Simulation summary

Within r²SCAN+rVV10, kyawthuite (BiSbO₄) is found to have a highest Γ-point phonon frequency including LO-TO splitting of 776 cm-1.
Within revTPSS, tetragonal ZrSiS (#129) (remark: the same as without the splitting, since it is a metal in revTPSS) is found to have a highest Γ-point phonon frequency including LO-TO splitting of 355 cm-1.
Within LDA, Ti2AlC MAX phase (P63/mmc) (remark: the same as without the splitting, since it is a metal in LDA) is found to have a highest Γ-point phonon frequency including LO-TO splitting of 677 cm-1.
Within GGA-PBEsol, pyrophanite (MnTiO3) (R-3) is found to have a highest Γ-point phonon frequency including LO-TO splitting of 653 cm-1.